GFN1-xTB (tight binding) gives HfSi5N8 (Pm) a lowest optical phonon frequency at Γ (imaginary shown as negative) of 51.58 cm^-1.